| formula | system | method | remark | result |
|---|---|---|---|---|
| glassy InGaZnO₄ | Zn atom (neighbours O at 1.89, 2.00, 2.01 and 2.14 Å; nearest metal Zn at 3.10 Å), non-defective cell, melt-quench realization 6 | HSE06 ΔSCF on r2SCAN geometries | not checked against measurements; a learned potential made the glass | core-level Zn 2p binding-energy shift (relative to its element's mean in the defect-free film) -0.28 eV |
| amorphous oxide with a metal composition of In:Ga:Zn = 4:2:3 | Zn atom (neighbours O at 1.85, 1.87 and 1.91 Å; nearest metal In at 3.01 Å; 2.28 Å from the defect) at an O vacancy (charge +2; the missing O was bonded to 1 In, 1 Ga and 2 Zn; nearest metals Zn at 2.3 Å, Zn at 2.3 Å, Ga at 2.9 Å, Ga at 3.2 Å and In at 3.7 Å) | HSE06 ΔSCF on r2SCAN geometries | not checked against measurements; a learned potential made the glass; includes a lasting rearrangement of the glass; without the cell's charged background, about 0.2 eV higher per unit of positive charge | core-level Zn 2p binding-energy shift (relative to its element's mean in the defect-free film) 0.70 eV |
| amorphous oxide with a metal composition of In:Ga:Zn = 1:1:2 | Zn atom (neighbours O at 1.88, 1.88 and 2.09 Å; H at 1.72 Å; nearest metal In at 2.90 Å; 1.72 Å from the defect) at an O vacancy holding two H (charge +2; as one H on metal and a hydroxyl; the missing O was bonded to 3 In and 1 Zn; nearest metals Zn at 1.9 Å, In at 2.0 Å, In at 2.3 Å, In at 2.9 Å and Zn at 3.7 Å) | HSE06 ΔSCF on r2SCAN geometries | not checked against measurements; a learned potential made the glass; without the cell's charged background, about 0.2 eV higher per unit of positive charge | core-level Zn 2p binding-energy shift (relative to its element's mean in the defect-free film) 0.63 eV |
| amorphous In-Ga-Zn oxide (In:Ga:Zn = 2:1:1) | metal atom (of those within 4 Å) whose 1s level changes most at interstitial H (charge +1) | HSE06 ΔSCF on r2SCAN geometries | not checked against measurements; a learned potential made the glass; without the cell's charged background, about 0.2 eV higher per unit of positive charge; some sites aren't minima in HSE06; some sites include a lasting rearrangement of the glass | core-level Zn 2p binding-energy shift (relative to its element's mean in the defect-free film, mean over 6 sites where that is Zn) 0.30 eV; core-level Zn 2p binding-energy shift (relative to its element's mean in the defect-free film, lowest of 6 sites where that is Zn) 0.11 eV; core-level Zn 2p binding-energy shift (relative to its element's mean in the defect-free film, highest of 6 sites where that is Zn) 0.72 eV |